* CdHg3MgS5 (R3m), at 1.5 GPa: r2SCAN meta-GGA lattice constant a 4.121 Å, lattice constant c 50.36 Å, density 6.045 g/cm³, mean distance to the nearest neighbour 2.507 Å, mean distance from the S site to its 4 nearest neighbours 2.523 Å
* TiNi6As (P4/mmm): r2SCAN meta-GGA lattice constant a 3.560 Å, lattice constant c 7.133 Å, density 8.724 g/cm³, mean distance to the nearest neighbour 2.515 Å
* rhombohedral Al₂B₃P₄As (No. 160), (0001) biaxial strain, ε = -2%: r2SCAN meta-GGA lattice constant a 3.422 Å, lattice constant c 44.16 Å, density 3.172 g/cm³, mean distance to the nearest neighbour 2.077 Å, shortest distance from Al to its first shell of neighbours 2.231 Å, longest distance from Al to its first shell of neighbours 2.375 Å
* Sc4Ni6SiGe (P-3m1), +1.6% uniaxial strain along [11-20]: r2SCAN meta-GGA lattice constant a 4.991 Å, lattice constant c 7.716 Å, density 6.253 g/cm³, mean distance to the nearest neighbour 2.519 Å, shortest distance from Ge to its first shell of neighbours 2.450 Å, longest distance from Ge to its first shell of neighbours 2.459 Å